r2SCAN+rVV10 run on rocksalt-structured ZnO with substitutional Al (8.33% of cation sites) and charge-compensating cation vacancies (4.17% of cation sites), stress-free, one quasi-random Zn42Al4O48 cell finished: unit-cell parameter a = 4.229 angstrom
DFT-LDA run on cubic rocksalt (B1) AlN with beryllium and titanium substituting 4.17% and 4.17% of the cations, respectively, stress-free, one quasi-random Al44Be2Ti2N48 cell (remark: not checked against measurements) finished: unit-cell parameter a = 4.016 angstrom
r2SCAN+rVV10 run on zinc blende GaN with Be on 8.33% of the cation sites and Hf on 8.33% of the cation sites, stress-free, one quasi-random Ga40Be4Hf4N48 cell (remark: not checked against measurements) finished: unit-cell parameter a = 4.487 angstrom
DFT-LDA run on rutile-type TiO2–HfO2 superlattice with (101) interfaces, 1 and 3 cation planes in turn, stress-free, space group Pc, the ideal rutile cell's axes (remark: not checked against measurements) finished: cell parameter a = 4.732 angstrom, lattice parameter b = 4.747 angstrom, unit-cell dimension c = 3.129 angstrom, volume per formula unit = 35.14 Å3, maximum absolute deviation of the lattice angles α, β, γ from 90° = 0.2 °
DFT-LDA run on rs-AlN doped with 8.33 cation% Si and 8.33 anion% C, stress-free, one quasi-random Al44Si4C4N44 cell (remark: not checked against measurements) finished: unit-cell parameter a = 4.015 angstrom
r2SCAN+rVV10 run on rocksalt-structured AlN with substitutional Fe at a cation fraction of 16.7%, stress-free, one quasi-random Al40Fe8N48 cell (remark: not checked against measurements; an electronic state is unsure) finished: unit-cell parameter a = 4.073 angstrom
DFT-LDA run on Ruddlesden-Popper phase Sr4Ti3O10 with 2 La-for-Sr and 2 Sc-for-Ti substitutions per 2 formula units, lowest arrangement found, stress-free, space group P1, the ideal Ruddlesden-Popper cell's axes a ≤ b (remark: not checked against measurements; the Ruddlesden-Popper cell can't hold tilts that may lower it) finished: cell parameter a = 3.875 angstrom, lattice parameter b = 3.881 angstrom, unit-cell dimension c = 28.220 angstrom, volume per formula unit = 212.19 Å3, average bond angle at anions shared by neighboring octahedra = 163.6 °, maximum absolute deviation of the lattice angles α, β, γ from 90° = 0.3 °
DFT-LDA run on perovskite SrTiO3 with 1 Na for Sr and 1 Nb for Ti in 8 formula units, one quasi-random cell, stress-free, space group Cm, pseudocubic axes a ≤ b ≤ c (remark: not checked against measurements) finished: cell parameter a = 3.851 angstrom, lattice parameter b = 3.866 angstrom, unit-cell dimension c = 3.866 angstrom, volume per formula unit = 57.56 Å3, average bond angle at anions shared by neighboring octahedra = 168.8 °, maximum absolute deviation of the lattice angles α, β, γ from 90° = 0.1 °
DFT (PBEsol) run on zinc-blende Al0.75Sc0.25N with charge-compensating vacancies on 2.08% of the cation sublattice and 2.08% of the N sublattice, stress-free, one quasi-random Al35Sc12N47 cell finished: unit-cell parameter a = 4.496 angstrom
r2SCAN+rVV10 run on rock salt ZnS with Mg on 41.7% of the cation sites, stress-free, one quasi-random Zn28Mg20S48 cell (remark: not checked against measurements) finished: unit-cell parameter a = 5.108 angstrom
r2SCAN meta-GGA run on layered hexagonal (held flat) ZnO with Li on 8.33% of the cation sites and Y on 8.33% of the cation sites, stress-free, one quasi-random Zn40Li4Y4O48 cell (remark: not checked against measurements) finished: unit-cell parameter a = 3.452 angstrom, cell length c = 4.540 angstrom
RPBE run on LiF (Fm-3m) finished: a-axis lattice constant = 4.152 angstrom; vs expt.: a = 4.026 Å
DFT (PBEsol) run on Zn-Mo codoped zincblende AlN with 25% and 8.33% of the cations replaced, respectively, stress-free, one quasi-random Al32Zn12Mo4N48 cell (remark: not checked against measurements) finished: unit-cell parameter a = 4.455 angstrom
DFT-LDA run on layered hexagonal GaN co-doped with 8.33 cat% Be and 8.33 cat% Zr, held flat, stress-free, one quasi-random Ga40Be4Zr4N48 cell (remark: not checked against measurements) finished: unit-cell parameter a = 3.276 angstrom, cell length c = 4.711 angstrom
r2SCAN+rVV10 run on layered hexagonal (held flat) AlN with Ga on 8.33% of the cation sites and Gd on 8.33% of the cation sites, stress-free, one quasi-random Al40Ga4Gd4N48 cell (remark: not checked against measurements) finished: unit-cell parameter a = 3.358 angstrom, cell length c = 4.294 angstrom
DFT (PBEsol) run on cubic rocksalt (B1) Al0.67Sc0.33N with calcium and hafnium substituting 8.33% and 8.33% of the cations, respectively, stress-free, one quasi-random Al24Sc16Hf4Ca4N48 cell (remark: not checked against measurements) finished: unit-cell parameter a = 4.329 angstrom
r2SCAN meta-GGA run on cubic rocksalt (B1) GaN with lithium and silicon substituting 2.08% and 4.17% of the cations, respectively, stress-free, one quasi-random Ga45Si2LiN48 cell (remark: not checked against measurements) finished: unit-cell parameter a = 4.208 angstrom
DFT-LDA run on Ca-substituted ZnS in the layered hexagonal phase, kept flat, with Ca at 4.17% cation-site occupancy, stress-free, one quasi-random Zn46Ca2S48 cell (remark: not checked against measurements) finished: unit-cell parameter a = 3.928 angstrom, cell length c = 5.626 angstrom
r2SCAN+rVV10 run on layered hexagonal AlN co-doped with 16.7 cat% Mg and 16.7 cat% Si, held flat, clamped to the wurtzite phase's (0001) plane at +3% biaxial strain, one quasi-random Al32Mg8Si8N48 cell (remark: not checked against measurements) finished: unit-cell parameter a = 3.210 angstrom, cell length c = 4.264 angstrom
r2SCAN+rVV10 run on polar orthorhombic (Pca21) HfO2 with Ba on 3.12% of the cation sites and Mo on 3.12% of the cation sites, stress-free, one quasi-random Hf30BaMoO64 cell (remark: not checked against measurements) finished: unit-cell parameter a = 5.256 angstrom, lattice constant b = 5.044 angstrom, cell length c = 5.072 angstrom
r2SCAN+rVV10 run on polar orthorhombic (Pca21) Hf0.5Zr0.5O2 with Al on 12.5% of the cation sites and Mo on 6.25% of the cation sites, stress-free, one quasi-random Hf13Zr13Al4Mo2O64 cell (remark: not checked against measurements) finished: unit-cell parameter a = 5.276 angstrom, lattice constant b = 4.989 angstrom, cell length c = 5.030 angstrom
r2SCAN+rVV10 run on layered hexagonal GaN co-doped with 4.17 cat% Sr and 4.17 cat% Si, held flat, stress-free, one quasi-random Ga44Sr2Si2N48 cell (remark: not checked against measurements) finished: unit-cell parameter a = 3.333 angstrom, cell length c = 4.695 angstrom
DFT-LDA run on layered hexagonal GaN co-doped with 16.7 cat% Ca and 16.7 cat% Ti, held flat, clamped to the wurtzite phase's (0001) plane at +2% biaxial strain, one quasi-random Ga32Ca8Ti8N48 cell (remark: not checked against measurements) finished: unit-cell parameter a = 3.335 angstrom, cell length c = 4.692 angstrom
HSE06 hybrid DFT run on polar orthorhombic (Pca21) Hf0.5Zr0.5O2 with Ba on 6.25% of the cation sites and W on 6.25% of the cation sites, stress-free, one quasi-random Hf14Zr14Ba2W2O64 cell (remark: not checked against measurements) finished: unit-cell parameter a = 5.343 angstrom, lattice constant b = 5.105 angstrom, cell length c = 5.132 angstrom
r2SCAN+rVV10 run on rock salt AlN with Ga on 16.7% of the cation sites and Y on 16.7% of the cation sites, stress-free, one quasi-random Al32Ga8Y8N48 cell (remark: not checked against measurements) finished: unit-cell parameter a = 4.251 angstrom
DFT-LDA run on Y-substituted AlN in the layered hexagonal phase, kept flat, with Y at 8.33% cation-site occupancy, clamped to the wurtzite phase's (0001) plane at +2% biaxial strain, one quasi-random Al44Y4N48 cell (remark: not checked against measurements) finished: unit-cell parameter a = 3.212 angstrom, cell length c = 4.354 angstrom
DFT (PBEsol) run on Ruddlesden-Popper Sr5Ti4O13 with 1 La for Sr and 1 Na for Sr in 2 formula units, lowest arrangement found, stress-free, space group P1, the ideal Ruddlesden-Popper cell's axes a ≤ b (remark: not checked against measurements; its symmetry isn't settled) finished: cell parameter a = 3.867 angstrom, lattice parameter b = 3.868 angstrom, unit-cell dimension c = 36.020 angstrom, volume per formula unit = 269.39 Å3, average bond angle at anions shared by neighboring octahedra = 169.6 °
DFT (PBEsol) run on cubic rocksalt (B1) GaN with beryllium and hafnium substituting 25% and 25% of the cations, respectively, stress-free, one quasi-random Ga24Be12Hf12N48 cell (remark: not checked against measurements) finished: unit-cell parameter a = 4.329 angstrom
DFT (PBEsol) run on cubic rocksalt (B1) AlN with beryllium and germanium substituting 16.7% and 16.7% of the cations, respectively, stress-free, one quasi-random Al32Be8Ge8N48 cell (remark: not checked against measurements) finished: unit-cell parameter a = 4.043 angstrom
DFT (PBEsol) run on polar orthorhombic (Pca21) Hf0.5Zr0.5O2 with Sr on 6.25% of the cation sites and W on 6.25% of the cation sites, stress-free, one quasi-random Hf14Zr14Sr2W2O64 cell (remark: not checked against measurements) finished: unit-cell parameter a = 5.258 angstrom, lattice constant b = 5.066 angstrom, cell length c = 5.089 angstrom
r2SCAN+rVV10 run on Li-Ti codoped zincblende GaN with 4.17% and 8.33% of the cations replaced, respectively, stress-free, one quasi-random Ga42Ti4Li2N48 cell (remark: not checked against measurements) finished: unit-cell parameter a = 4.501 angstrom
r2SCAN+rVV10 run on zinc blende Zn0.67Mg0.33O doped with Ce on 2.08% of cation sites, charge-compensated by cation vacancies on 2.08% of cation sites, stress-free, one quasi-random Zn30Mg16CeO48 cell (remark: not checked against measurements) finished: unit-cell parameter a = 4.544 angstrom